DFT results

formula & system & theory & remark & result \\
\hline
amorphous In-Ga-Zn oxide (In:Ga:Zn = 10:1:1) & In atom (bonded to 5 O; 3.73 Å from the defect) at interstitial H (charge +1; as a hydroxyl; nearest metals In at 2.5 Å, In at 2.6 Å, In at 2.6 Å, In at 2.7 Å and In at 3.2 Å) & r²SCAN & such values missed their lab check, which had only other elements; a learned potential made the glass & C_Q (e²qQ/h) of ¹¹⁵In 238 MHz; asymmetry η$_Q$ of the quadrupole coupling tensor 0.28 \\
amorphous 3:1:1 indium-gallium-zinc oxide & In atom (bonded to 6 O; 3.74 Å from the defect) at an O vacancy (charge +2; the missing O was bonded to 2 In and 2 Zn; nearest metals Zn at 2.2 Å, In at 2.5 Å, Zn at 2.6 Å, In at 2.7 Å and Zn at 3.6 Å) & r²SCAN & such values missed their lab check, which had only other elements; a learned potential made the glass; the sign means little, as η is near 1 & C_Q (e²qQ/h) of ¹¹⁵In 170 MHz; asymmetry η$_Q$ of the quadrupole coupling tensor 0.93 \\
amorphous 2:1:1 indium-gallium-zinc oxide & In atom (bonded to 6 O at 2.11 to 2.23 Å), defect-free, melt-quenched sample 8 & HSE06 on r2SCAN geometries & such values missed their lab check, which had only other elements; a learned potential made the glass; the sign means little, as η is near 1 & C_Q (e²qQ/h) of ¹¹⁵In -156 MHz \\
amorphous indium zinc oxide with an atomic In:Zn ratio of 2:1 & In atom (bonded to 5 O; to 4 O without the defect; 3.77 Å from the defect) at an O vacancy holding one H (charge -1; as H on metal; the missing O was bonded to 3 In and 1 Zn; nearest metals In at 1.8 Å, In at 2.3 Å, Zn at 2.7 Å, In at 3.7 Å and In at 3.8 Å) & r²SCAN & such values missed their lab check, which had only other elements; a learned potential made the glass; it may ionize in a larger cell; metals trap two of the electrons, and in HSE06 such forms are almost never as stable as charge +1 & C_Q (e²qQ/h) of ¹¹⁵In -301 MHz; asymmetry η$_Q$ of the quadrupole coupling tensor 0.64 \\
amorphous In$_2$O$_3$ & In atom (bonded to 5 O at 2.03 to 2.21 Å), defect-free, melt-quenched sample 7 & HSE06 on r2SCAN geometries & such values missed their lab check, which had only other elements; a learned potential made the glass & C_Q (e²qQ/h) of ¹¹⁵In -205 MHz \\
amorphous In-Ga oxide (In:Ga = 1:1) & In atom (bonded to 5 O; 2.65 Å from the defect) at interstitial H (charge +1; as a hydroxyl; nearest metals Ga at 2.5 Å, In at 2.6 Å, In at 2.9 Å, Ga at 3.1 Å and Ga at 3.2 Å) & r²SCAN & such values missed their lab check, which had only other elements; a learned potential made the glass & C_Q (e²qQ/h) of ¹¹⁵In 253 MHz; asymmetry η$_Q$ of the quadrupole coupling tensor 0.25 \\
amorphous In-Ga-Zn oxide (In:Ga:Zn = 1:3:6) & In atom (bonded to 5 O; 2.74 Å from the defect) at interstitial H (charge +1; as a hydroxyl; nearest metals Zn at 2.2 Å, Zn at 2.4 Å, Ga at 2.4 Å, In at 2.7 Å and Zn at 2.8 Å) & r²SCAN & such values missed their lab check, which had only other elements; a learned potential made the glass & C_Q (e²qQ/h) of ¹¹⁵In -309 MHz; asymmetry η$_Q$ of the quadrupole coupling tensor 0.13 \\
amorphous In-Zn oxide (In:Zn = 1:1) & In atom (bonded to 5 O; 3.12 Å from the defect) at interstitial H (charge +1; as a hydroxyl; nearest metals Zn at 2.3 Å, Zn at 2.3 Å, Zn at 2.6 Å, In at 2.6 Å and In at 2.8 Å) & LAK on r2SCAN geometries & such values missed their lab check, which had only other elements; a learned potential made the glass & C_Q (e²qQ/h) of ¹¹⁵In 280 MHz \\